DFT results

the gas-phase dissociation HfCl(NH2)⁺ → Hf(NH2)⁺ + Cl
functional: ωB97M-V//ωB97X-D3(BJ)
remark: not checked against measurements; spin-contaminated
energy change on dissociation at 0 K: 4.47 eV

loss of F⁻ from gaseous HfF₄⁻ to give HfF₃
functional: ωB97M-V//ωB97X-D3(BJ)
remark: not checked against measurements
energy change on dissociation at 0 K: 3.98 eV